DFT results

Compound  Space group  Case  Theory  Remark  Result
LiYHf2O6  P4/mmm, no. 123  -  PBE  doubtful  hole mass (harmonic mean over directions) 1.387 m_e
Hf3MoC4  R-3m, no. 166  biaxially strained by +2.25% in the (0001) plane  PBEsol  -  strain normal to the (0001) plane -1.423 %